alpha-Al2O3 in R-3c, Ga on Al's site next to Mg on Al's site, charge +2, spin 3/2, about C1 symmetry, nucleus: O with 3 Al at 1.90 to 1.99 Å, 2.69 Å from the atom with the most spin, the lower in isotropic coupling's size of 2 such by DD-PBE0 on HSE06 geometries → isotropic ¹⁷O HFCC -20.5 MHz, ¹⁷O anisotropic hfi parameter (A∥ − a)/2 -42.3 MHz, ¹⁷O quadrupolar coupling constant C_Q -13.4 MHz, integrated spin magnetization in the atom's Voronoi volume 0.839 electrons